First-principles data

Q: What does r2SCAN give for Cu$_4$MgDy (F$\bar{4}$3m)?
A: The shear modulus is 50 GPa and the Young's modulus is 129 GPa.

Q: What does r²SCAN+rVV10 give for Ra$_2$Ba$_2$O$_7$ (Pmma)?
A: The shear modulus is 37 GPa and the Young's modulus is 94 GPa.

Q: What does r2SCAN give for WTaInTlO$_6$ (Imma)?
A: The shear modulus is 89 GPa and the Young's modulus is 224 GPa.

Q: What does r²SCAN+U give for V$_6$Fe$_5$MgO$_{24}$ (P1)?
A: The shear modulus is 39 GPa and the Young's modulus is 102 GPa.

Task: estimate the r2SCAN result for Ti2MoFe (Fm-3m).
Answer: shear modulus 44 GPa and Young's modulus 119 GPa

Task: estimate the r2SCAN result for AlIrHo$_4$ (F$\bar{4}$3m).
Answer: shear modulus 34 GPa and Young's modulus 88 GPa

Q: What does r²SCAN+D4 give for GaSi4Te (R3m)?
A: The shear modulus is 32 GPa and the Young's modulus is 79 GPa.

Task: estimate the r2SCAN result for Al$_3$Hf$_{11}$B$_{16}$ (P$\bar{3}$m1).
Answer: shear modulus 134 GPa and Young's modulus 328 GPa

Task: estimate the r²SCAN+rVV10 result for Y6Zr3N8F2 (P-1).
Answer: shear modulus 73 GPa and Young's modulus 190 GPa

Q: What does r2SCAN give for SiO$_2$ (Ia$\bar{3}$d)?
A: The shear modulus is 35 GPa and the Young's modulus is 94 GPa.
In experiments on SiO2 (amorphous), the Young's modulus is 72.4 GPa (fiber). In experiments on SiO2 (amorphous, vitreous silica), the shear modulus is 31.1 GPa (298 K).

Task: estimate the r²SCAN+rVV10 result for AuLi$_2$GeTe$_4$ (I$\bar{4}$2m).
Answer: shear modulus 2 GPa and Young's modulus 7 GPa

Q: What does r²SCAN+rVV10 give for MoMgN$_2$ (P6$_3$/mmc)?
A: The shear modulus is 206 GPa and the Young's modulus is 493 GPa.

Task: estimate the r2SCAN result for WNb$_2$Si$_2$ (P4/mbm).
Answer: shear modulus 134 GPa and Young's modulus 336 GPa

Q: What does r2SCAN give for PdY (Pnma)?
A: The shear modulus is 28 GPa and the Young's modulus is 75 GPa.

Q: What does r2SCAN give for LaPd3Si (P4/nmm)?
A: The shear modulus is 46 GPa and the Young's modulus is 123 GPa.

Q: What does r2SCAN give for Ni8Zn3Ga3Sn10 (R3m)?
A: The shear modulus is 41 GPa and the Young's modulus is 110 GPa.

Task: estimate the r2SCAN result for FeB3 (P21/m).
Answer: shear modulus 230 GPa and Young's modulus 543 GPa

Task: estimate the r2SCAN result for Th$_2$As$_3$S (P2$_1$/m).
Answer: shear modulus 56 GPa and Young's modulus 142 GPa

Q: What does r2SCAN give for Al$_2$Lu$_4$O$_9$ (P2$_1$/c)?
A: The shear modulus is 76 GPa and the Young's modulus is 195 GPa.

Q: What does r²SCAN+U+rVV10 give for Ni$_3$Se$_4$O$_{15}$ (C2/c)?
A: The shear modulus is 32 GPa and the Young's modulus is 81 GPa.

Q: What does r²SCAN+rVV10 give for AuYBaTe$_3$ (Cmcm)?
A: The shear modulus is 19 GPa and the Young's modulus is 50 GPa.

Q: What does r²SCAN+U give for rutile (TiO$_2$)?
A: The shear modulus is 121 GPa and the Young's modulus is 310 GPa.
In the lab, it shows a shear modulus of 111.5 GPa (rutile, polycrystal, 298 K) and a Young's modulus of 283 GPa (rutile, ceramic).

Task: estimate the r2SCAN result for ZnCuThBaSi$_2$ (P2$_1$/m).
Answer: shear modulus 47 GPa and Young's modulus 116 GPa

Task: estimate the r2SCAN result for Li2TaO3 (Immm).
Answer: shear modulus 107 GPa and Young's modulus 262 GPa